First-principles data

Within PBEsol, tetragonal AlCoRuNb (P4mm) (uniaxial strain ∥ [001]: -1%) is found to have a unit-cell parameter a of 3.070 Å, a lattice constant c of 5.751 Å, a calculated density of 8.577 g/cc, a mean NN distance of 2.581 Å, a shortest Ru–neighbor distance in the first coordination shell of 2.605 Å and a longest Ru–X distance (X = first-shell neighbor) of 3.070 Å.

Within PET-OMat-S (machine-learned potential), Mg2Nb (Fddd) is found to have a lowest zone-centre optic mode frequency (negative when imaginary) of -108.2 cm^-1.

Within PBE+U, tetragonal FeVF6 (P42/mcm) is found to have a volume of 11.1 Å3/atom.

Within PBE, tetragonal Ni2SrGe2 (I4/mmm) is found to have a density of states N(E) averaged over approximately E_F ± 0.2 eV of 0.627 states/eV per atom.

Within PBE, tetragonal Gd2AgGe2 (P4/mbm) is found to have a volume of 22.5 Å3/atom.

Within PBEsol, GeSiO4 (Cmmm) (-0.8% uniaxial strain along [100]) is found to have a static dielectric constant of 12.1.

monoclinic ordered Sn0.5Si0.5O2 (P2) was studied in rigid-ion Morse (force field) (remark: without LO-TO splitting), where its maximum zone-center phonon frequency (no LO-TO splitting) equals 1005 cm^-1.

monoclinic ordered In0.25Al0.75As (P2/m) (5 GPa) was studied in r2SCAN+D3(BJ), where its density of states N(E) averaged over approximately E_F ± 0.2 eV equals 0.203 states/eV per atom.